## SrAuSn₂ [#63], (131) surface plane, Au-terminated, with Sn beneath
r²SCAN results
direction-averaged surface stress (tensile positive): 1.1 N/m

## Ca5Ag3 [I4/mcm], (110) surface, ending in half a plane of Ca2Ag2 over 2 Ca
r²SCAN results
direction-averaged surface stress (tensile positive): 0.5 N/m

## Rb6HgSe4 [P63mc], (11-20) surface, ending in Rb over RbSe
r²SCAN+rVV10 results
direction-averaged surface stress (tensile positive): 0.1 N/m

## Sr3Mn2O7 [I4/mmm], (001) surface, ending in O over Sr
r²SCAN+U results
direction-averaged surface stress (tensile positive): 1.3 N/m

## hexagonal ErH₃, (10-11) surface plane, terminated by 2 H, with H and Er beneath
r²SCAN results
direction-averaged surface stress (tensile positive): 0.8 N/m

## La₂InBi₅ [#65], (221) surface plane, LaBi-terminated, with InBi₃ beneath
r²SCAN+rVV10 results
direction-averaged surface stress (tensile positive): 1.0 N/m

## Mn3Co [Immm], (112) surface, ending in Mn3Co over Mn3Co
r²SCAN results
direction-averaged surface stress (tensile positive): 1.0 N/m

## Ni4GeSi3 [P21/m], (100) surface, ending in half a plane of Ni over 2 Si
r²SCAN results
direction-averaged surface stress (tensile positive): 2.3 N/m